First-principles data

KLiAg6Se4 (Cm) by PBEsol (remark: doubtful: the cell and its end members may not have kept one structure) → energy of mixing ΔE_mix (reference states: KAg3Se2 and LiAg3Se2, both in space group C2/m) 23.89 meV atom⁻¹